First-principles data

1. initially bare RuAl(110), after adsorbing 1.0 F per nm², reaction 1/2 F2(g) → F(surface), 1.00 nm² cell: RPBE//r²SCAN+rVV10 (remark: r2SCAN+rVV10 missed its lab check; r2SCAN+rVV10's magnetism here may be an artefact) mean reaction energy between zero coverage and this coverage -3.11 eV
2. a-InGaZnO4 (low density, 4.75 g/cc), O atom (bonded to 1 In, 1 Ga and 1 Zn; 2.63 Å from the defect) at interstitial H (charge -1; as H on metal; nearest metals In at 1.9 Å, In at 2.1 Å, In at 2.8 Å, In at 2.8 Å and Zn at 2.9 Å): DFT (r2SCAN) (remark: such values missed their lab check; a learned potential made the glass; the structure isn't a minimum in HSE06; usually not the lowest form at this charge) ¹⁷O NMR quadrupolar coupling parameter C_Q 3.85 MHz, EFG asymmetry parameter η 0.55
3. P63mc GaN containing 1.2×10²¹ cm⁻³ of Be_Ga substitutional defects (2.78% of Ga sites), periodic array of neutral dopants, at the undoped r2SCAN lattice, no spin-orbit coupling: HSE06 on r²SCAN geometries (remark: this method missed its lab check) m*_opt along c (rigid-band model of the undoped host at the same hole density) 1.34 m_e, rigid-band basal-plane (⊥ c) hole optical mass of the dopant-free host at the same carrier concentration 1.37 m_e
4. Si(100)(2×1)-Cl, one Cl atop each dimer atom, etch step (*Si)2(*SiCl)GeCl + Cl2(g) → (*Si)(*SiCl)GeCl2 + *SiCl (Cl2 breaking the Ge-Si back bond; Ge in place of the reacting Si atom), 1.18 nm² cell: rev-vdW-DF2//r²SCAN+rVV10 (remark: not checked against measurements) adsorption energy E_ads prior to reaction, with negative values for exothermic adsorption -0.17 eV, ΔE from the separated reactants to the product -1.22 eV
5. Pca2_1 ZrO2 (001) slab in vacuum (2 cation layers), polar axis c, in-plane lattice relaxed, with areas as cut, bare, faces named by its polarization as cut: r²SCAN on r²SCAN+rVV10 geometries (remark: not checked against measurements; the film left that phase as it relaxed, and what it became depends on the search) surface excess energy per unit area relative to the parent crystal, averaged over both sides 0.761 J m⁻², excess energy over the monoclinic bulk crystal (space group P21/c) 683.8 meV per cation, difference in vacuum energy level, positively poled face minus negatively poled face 0.00 eV
6. gaseous ReF3, name: rhenium trifluoride: PBE0-D3(BJ)//ωB97X-D3(BJ) electronic energy of the quintet relative to the triplet 0.11 eV
7. the aqueous reaction HF + GeF(GeH3)3 → GeF2(GeH3)2 + GeH4, undissociated molecules at 1 mol/L in pure water, no explicit solvent: PBE0-D3(BJ)/SMD//B3LYP-D4 (remark: checked against only a few measurements; the continuum hydrates HF too weakly) ΔG_rxn at 25 °C -26.5 kJ mol⁻¹
8. bare ruthenium(0001), TaCl5 adsorbed on a full inhibitor layer of aniline (bound by aniline → C6H6N* + ½ H2; 1.9 per nm²), less one molecule per cell,, 1.57 nm² cell: transition-state theory on rev-vdW-DF2//r²SCAN+rVV10 (remark: not checked against measurements; with estimated vibrations) molecular desorption activation energy from the local Arrhenius slope at 400 °C 3.48 eV, common logarithm of k_des in s⁻¹ for the molecularly adsorbed species leaving intact at 250 °C -15.6, common logarithm of k_des in s⁻¹ for the molecularly adsorbed species leaving intact at 400 °C -8.1, common logarithm of k_des in s⁻¹ for the molecularly adsorbed species leaving intact at 550 °C -3.3
9. the reaction Ta(NH)I2* + H* → Ta(NH)I* + HI* on N-terminated ε-TaN(10-11): rev-vdW-DF2 (remark: this method puts whole depositions too far uphill) surface reaction energy ΔE, each adsorbate in its own cell 2.42 eV
10. reaction Rh(acac)3* → Rh(CH3C(O)CHC(CH2)O)(acac)2* + H* on Rh(111) precovered with 23.5 B per nm², 1.57 nm² cell, acac: acetylacetonate: RPBE//rev-vdW-DF2 (remark: the surface itself rearranges; the layer rearranges into a higher form than its reference, and a lower one may exist; the layer has a lower arrangement that the search missed; the search may have missed a lower arrangement of the layer) activation energy of the reverse reaction from the separately adsorbed products 2.85 eV
11. titanium disilicide in Cmcm, Cl interstitial: RPBE + defect scattering theory (remark: not checked against measurements; a host atom left its site as it relaxed) average residual resistivity per at.% over crystal directions, dilute limit 73.1 μΩ cm per at.%
12. B3 aluminium arsenide, Al-site Mg, charge -1: hybrid DFT (HSE06) Mg–As interatomic distance (4 closest As neighbours) 2.55 Å, spring constant along the Mg–As axis for each of the 4 nearest As atoms 4.8 eV/Å²
13. non-crystalline In2O3, O atom (bonded to 4 In at 2.10 to 2.42 Å), defect-free, quenched sample 4: r²SCAN with semicore states (remark: such values missed their lab check; a learned potential made the glass) ¹⁷O NMR quadrupolar coupling parameter C_Q 3.88 MHz
14. peroxide defect formed by hole self-trapping (charge state +2) in amorphous In-Ga-Zn-O (In:Ga:Zn = 1:4:1), charge +2, as a peroxide ion, with O bonded to Ga at 1.89 Å, Zn at 2.04 Å, Zn at 2.15 Å, and O bonded to Ga at 1.95 Å, Zn at 2.02 Å: DFT (r2SCAN) (remark: a learned potential made the glass) interatomic distance in the O–O bond 1.506 Å, highest harmonic vibrational frequency of the defect atoms (host fixed) 846 cm⁻¹, average Bader effective charge of the O in question -0.71 e
15. Al2O3 on Al0.25Ga0.75N(0001), Al atom (bonded to 2 O at 1.78 to 1.87 Å and 2 N at 1.79 to 1.85 Å; 1.7 Å from the defect's centre; 0.7 Å into the amorphous Al2O3 from the interface at the N face (000-1) of Al0.25Ga0.75N) at an O vacancy (charge 0; 1.1 Å into the amorphous Al2O3 from the interface at the N face (000-1) of Al0.25Ga0.75N) in a stack: PBEsol ΔSCF on HSE06 geometries (remark: atoms' shifts narrowly missed their lab check; one small model of the interface; the glass has partly ordered; atoms move off their sites; the frozen core made Al's shifts 12% off in test molecules) Al 2p binding energy shift with respect to the same atom without the defect -0.83 eV, initial-state Al 2p binding energy shift relative to the same atom in the defect-free structure -0.67 eV, Al 2p ΔBE, final-state part (with defect minus without, same atom) -0.16 eV
16. H_i in an amorphous-SiO2 stack bounded by Mo(110) electrodes, with 1.8 more O atoms per nm², 1.0 Å from the electrode's outer plane at interface 1, 8.9×10¹³ per cm²: hybrid DFT (HSE06) (remark: one site in one model; not checked against measurements) formation energy with the electron reservoir at the electrode Fermi level and H2 molecules as the atomic reservoir -0.77 eV
17. monoclinic gallia, complex formed by Ga-site Al and a vacancy on the Ga sublattice, charge -1, spin 1, on the Ga site with 4 O at a mean 1.84 Å and the Ga site with 4 O at a mean 1.84 Å, about C2h symmetry, nucleus: Al with 6 O at 1.91 to 1.98 Å, part of the defect, 3.73 Å from the atom with the most spin: DD-PBE0 on HSE06 geometries e²qQ/h of ²⁷Al 5.97 MHz, integrated spin magnetization in the atom's Voronoi volume 0.000 electrons
18. 2H-molybdenum(IV) sulfide in P6_3/mmc, N interstitial: DD-RSH-CAM (remark: a lower state may be missing; this method missed its lab check) (0/−1) level relative to the valence band maximum 0.68 eV, (0/−1) level's depth below the conduction band minimum 0.79 eV
19. bare (10-10) face of hexagonal wurtzite ZnO, ligand transfer O* + SiF4 → O-SiF3* + F*, which hands F to a top Zn atom (originally bonded to 3 O), 1.34 nm² cell: ωB97M-V//r²SCAN+rVV10 (remark: not checked against measurements) adsorption energy E_ads prior to reaction, with negative values for exothermic adsorption -1.99 eV, ΔE from the separated reactants to the product -1.53 eV
20. CuCl2(001), reaction Cu(acac)2* → Cu vacancy + Cu(acac)2(g) at a top Cu atom (originally bonded to 4 Cl), 1.67 nm² cell: RPBE//r²SCAN+rVV10 (remark: not checked against measurements; a lower magnetic state may exist; a state is an ion pair, not a neutral adsorbed molecule; a state may be metastable; an electron also moves, which the equation doesn't show; its electronic state is in doubt) energy to desorb the etch product -0.03 eV
21. wurtzite AlN with Hf on 8.33% of the cation sites and C on 8.33% of the anion sites, stress-free, one quasi-random Al44Hf4C4N44 cell, single domain: DFT-PBEsol (remark: the same calculation in r2SCAN+rVV10 missed its lab check) 33 component of the piezoelectric strain tensor d 9.7 pm/V, 31 component of the piezoelectric strain tensor d -3.6 pm/V, 15 component of the piezoelectric strain tensor d -2.4 pm/V, d33,f piezo coefficient of a clamped thin film (c-axis direction) 7.21 pm/V
22. gaseous VO(NH2)⁺, cation of: amidooxovanadium: ωB97M-V//ωB97X-D3(BJ) multiplicity of the electronic ground state 2
23. dissociation of adsorbed SiClCH2CHCH2 into adsorbed SiCH2CHCH2 and an adsorbed Cl atom on Si-terminated IrSi(011) (axes b < a < c): rev-vdW-DF2 (remark: not checked against measurements) surface reaction energy ΔE, each adsorbate in its own cell 0.01 eV
24. Sc in place of Ga paired with Sc in place of Ga at the 180° domain wall on (10-10) in wurtzite GaN, the zigzag inversion boundary IDB*, charge 0, defect at (0.333, 0.667, 0) and (-0.667, -0.333, 0) of the non-polar parent's cell, one defect per 99 Å² of wall: r²SCAN on r²SCAN+rVV10 geometries (remark: not checked against measurements) defect–domain-wall binding energy (positive = attractive) 0.109 eV, absolute energy difference between the two domains 0.000 eV